amorphous InGaZnO4 (cooled at 3 K/ps), Ga atom (with a share of the trapped electrons; neighbours O at 1.87, 1.89 and 1.93 Å; nearest metal In at 2.67 Å; 3.57 Å from the defect) at interstitial H (charge -1; as a hydroxyl; nearest metals Ga at 2.4 Å, In at 2.5 Å, Zn at 2.6 Å, In at 2.6 Å and Ga at 3.5 Å) | DFT-r2SCAN (remark: such values missed their lab check; a learned potential made the glass; metals trap two of the electrons, and in HSE06 such forms are almost never as stable as charge +1; includes a lasting rearrangement of the glass) | ⁷¹Ga quadrupolar coupling constant C_Q 15.6 MHz | EFG asymmetry parameter η 0.64